First-principles data

Within r2SCAN meta-GGA, rutile-type SiO2 is found to have a static dielectric constant κ of 10.6. When SiO2 (amorphous, fused silica) is measured, the static permittivity is 3.78.
Within r2SCAN+U, with HSE06's ε∞, CaNdNiTaO6 (P-1, no. 2) is found to have a static dielectric constant κ of 19.7.
Within HSE06 hybrid DFT, Sc2ZrO5 (Cmcm, no. 63) is found to have a static dielectric constant κ of 13.0.
Ba3Ir2O9 (P-3m1) was studied in r2SCAN, with HSE06's ε∞, where its static dielectric constant κ equals 16.7.
Within HSE06 hybrid DFT, Zn10Ti19O48 (C2, no. 5) is found to have a static dielectric constant κ of 29.8.
Within r2SCAN meta-GGA, ScSeS (P-1) is found to have a static dielectric constant κ of 19.4.
ThHfO4 (P2/c) was studied in r2SCAN meta-GGA, where its static dielectric constant κ equals 19.5.
Within r2SCANh, Ca15Zn4BeO20 (P1) is found to have a static dielectric constant κ of 15.1.
Ba3(AsO4)2 (R-3m, no. 166) was studied in r2SCAN meta-GGA, where its static dielectric constant κ equals 18.5.
Within HSE06 hybrid DFT, NaBaHfSbO6 (P42/mmc) is found to have a static dielectric constant κ of 38.3.
Within r2SCAN meta-GGA, TlGa12As13 (R3, no. 146) is found to have a static dielectric constant κ of 14.8.
Zn2Sc3In5Sn2O18 (P3, no. 143) was studied in r2SCAN meta-GGA, where its static dielectric constant κ equals 15.0.
scheelite-type PbWO4 (I4_1/a, no. 88) was studied in r2SCAN meta-GGA, where its static dielectric constant κ equals 23.9. In experiments on it, the static permittivity is 21.4 (ceramic, microwave frequency).
Within HSE06 hybrid DFT, calcium ferrite-type CaAl2O4 (Pnma) is found to have a static dielectric constant κ of 11.3.
Within HSE06 hybrid DFT, GdLuGaAlO6 (P-1, no. 2) is found to have a static dielectric constant κ of 18.1.
La2CoHfO6 (P2_1/c, no. 14) was studied in r2SCAN+U+rVV10, with HSE06's ε∞, where its static dielectric constant κ equals 24.3.
Mg3WO6 (R3) was studied in HSE06 hybrid DFT, where its static dielectric constant κ equals 15.5.
Within HSE06 hybrid DFT, Dy2MgGeO6 (P21/c) is found to have a static dielectric constant κ of 16.0.
Ba5Sr2O5(O2)2 (I4/mmm, no. 139) was studied in r2SCAN meta-GGA, where its static dielectric constant κ equals 29.9.
Within HSE06 hybrid DFT, SrCa2WO6 (R3, no. 146) is found to have a static dielectric constant κ of 27.8.
Within r2SCAN meta-GGA, Ca2HfZrO6 (R3, no. 146) is found to have a static dielectric constant κ of 13.6.
Within r2SCAN+rVV10, NaSiO(OH)3 (R-3, no. 148) is found to have a static dielectric constant κ of 5.4.
Lu2GaAlO6 (P21/c) was studied in HSE06 hybrid DFT, where its static dielectric constant κ equals 17.1.
Mg5PtV12O36 (P-1, no. 2) was studied in r2SCAN meta-GGA, where its static dielectric constant κ equals 15.6.